Simulation summary

Formula  System  Method  Remark  Result
Ru on the Al site at the coincidence interface between NiAl(110) and Ta-terminated TaN(0001) in the WC structure  one solute atom per 1.51 nm², matched at 13:20 surface cells, rotated by 16.1°, TaN strained by 1.5% and -0.6%  r2SCAN meta-GGA  not checked against measurements; an idealized interface, with no sites tried inside the TaN  energy change on moving the solute from a substitutional site in bulk NiAl to the most stable segregation site -1.60 eV
Mn occupying an Al site at the coincidence-site-lattice Σ9 (221)[1-10] symmetric tilt boundary in CsCl-type NiAl  substituting for Al 2.3 Å from the boundary plane, one solute atom per 0.74 nm²  r2SCAN meta-GGA  not checked against measurements  solute segregation energy, referenced to a substitutional site in bulk NiAl (negative values favour segregation) 0.05 eV